Simulation summary

Task: estimate the PBE result for NbMoN$_{2}$(11$\bar{2}$0) surface (P$\bar{6}$m2, #187) (5.9 Å film).
Answer: density of states within about 0.2 eV of the Fermi level 0.459 states/eV per atom

Q: What does PBE give for MnPBr(100) surface (Pca2$_{1}$, #29) (5.8 Å film) (remark: not the ground state; doubtful)?
A: The density of states within about 0.2 eV of the Fermi level is 0.427 states/eV per atom and the spin polarisation near the Fermi level is -5.68 %.

Task: estimate the LDA result for LiCoAs (P4/nmm, #129).
Answer: density of states within about 0.2 eV of the Fermi level 0.745 states/eV per atom

Q: What does PBEsol give for ZrTiGe$_{2}$Si$_{2}$(100) surface (C2, #5) (4.4 Å film)?
A: The density of states within about 0.2 eV of the Fermi level is 0.597 states/eV per atom.

Task: estimate the PBE result for the (11-20) surface of Sb2InP3 (P-6m2) (4.7 Å film).
Answer: density of states within about 0.2 eV of the Fermi level 0.549 states/eV per atom

Task: estimate the rev-vdW-DF2 result for a two-dimensional crystal of Fe$_{2}$AsCl (P4mm, #99) (3 layers).
Answer: density of states within about 0.2 eV of the Fermi level 0.511 states/eV per atom, spin polarisation near the Fermi level 25.37 % and largest spin moment on one atom 2.292 μB

Task: estimate the PBE+D3(BJ) result for a two-dimensional crystal of BiTaS$_{4}$ (Cm, #8) (3 layers) (remark: doubtful: the cells may differ in a second way, such as a distortion that only some of them made, so their differences needn't come from the stated change).
Answer: density of states within about 0.2 eV of the Fermi level 0.307 states/eV per atom

Task: estimate the PBE result for MnPtTe$_{2}$(10$\bar{1}$0) surface (P$\bar{3}$m1, #164) (11.1 Å film).
Answer: density of states within about 0.2 eV of the Fermi level 0.478 states/eV per atom, spin polarisation near the Fermi level 17.01 % and largest spin moment on one atom 4.177 μB

Task: estimate the PBEsol result for PdNiGe$_{2}$(100) surface (Pmn2$_{1}$, #31) (3.5 Å film).
Answer: density of states within about 0.2 eV of the Fermi level 0.590 states/eV per atom

Q: What does r²SCAN give for θ-Al$_{2}$Cu(101) surface (5.6 Å film)?
A: The density of states within about 0.2 eV of the Fermi level is 0.283 states/eV per atom.

Q: What does PBE give for Hf$_{2}$CN (P4/mmm, #123)?
A: The density of states within about 0.2 eV of the Fermi level is 0.220 states/eV per atom and the mean Fermi velocity is 8.964 10⁵ m/s.

Q: What does PBEsol give for Ag$_{2}$CuSn(100) surface (Pmn2$_{1}$, #31) (4.6 Å film) (remark: doubtful)?
A: The density of states within about 0.2 eV of the Fermi level is 0.503 states/eV per atom.

Task: estimate the PBE result for TiVSi$_{4}$(001) surface (P2/c, #13) (11.5 Å film).
Answer: density of states within about 0.2 eV of the Fermi level 0.530 states/eV per atom

Q: What does PBE give for Zr$_{2}$Ti$_{2}$NbN$_{5}$(010) surface (Immm, #71) (6.6 Å film)?
A: The density of states within about 0.2 eV of the Fermi level is 0.357 states/eV per atom.

Q: What does PBEsol give for Hf$_{2}$Nb$_{3}$(010) surface (Fmmm, #69) (9.8 Å film)?
A: The density of states within about 0.2 eV of the Fermi level is 1.480 states/eV per atom.

Task: estimate the LDA result for LaAlGe(110) surface (I4$_{1}$md, #109) (6.0 Å film).
Answer: density of states within about 0.2 eV of the Fermi level 0.397 states/eV per atom

Task: estimate the PBEsol result for CoNiSe$_{4}$(110) surface (P2/m, #10) (11.6 Å film).
Answer: density of states within about 0.2 eV of the Fermi level 0.699 states/eV per atom

Q: What does PBEsol give for BaTaS$_{3}$(10$\bar{1}$0) surface (P6$_{3}$/mmc, #194) (5.9 Å film) (remark: doubtful)?
A: The density of states within about 0.2 eV of the Fermi level is 0.337 states/eV per atom.

Q: What does PBE give for TaMo$_{5}$(010) surface (Cmmm, #65) (20.2 Å film) (remark: doubtful)?
A: The density of states within about 0.2 eV of the Fermi level is 0.699 states/eV per atom.

Q: What does PBEsol give for bcc Fe(111) surface (8.9 Å film)?
A: The density of states within about 0.2 eV of the Fermi level is 1.264 states/eV per atom, the spin polarisation near the Fermi level is 12.89 % and the largest spin moment on one atom is 2.685 μB.

Q: What does PBE give for ThCr2Si2-type ScCo$_{2}$Si$_{2}$(100) surface (7.5 Å film)?
A: The density of states within about 0.2 eV of the Fermi level is 0.681 states/eV per atom.

Q: What does r²SCAN+D3(BJ)-ATM give for the (100) surface of C54 TiGe2 (Fddd) (6.2 Å film)?
A: The density of states within about 0.2 eV of the Fermi level is 0.747 states/eV per atom.

Task: estimate the WC result for a sheet of TaWSe4 (C2/m) (3 layers).
Answer: density of states within about 0.2 eV of the Fermi level 0.535 states/eV per atom

Task: estimate the rev-vdW-DF2 result for YPbPS(110) surface (P4/mmm, #123) (11.6 Å film) (remark: doubtful).
Answer: density of states within about 0.2 eV of the Fermi level 0.074 states/eV per atom